Sr2MnO3 (Immm), +1% uniaxial strain along [010] | rigid-ion Morse (force field) (remark: doubtful: it relaxed to a cell whose proportions differ from the given one's by over 8%) | volume 16 Å³ per atom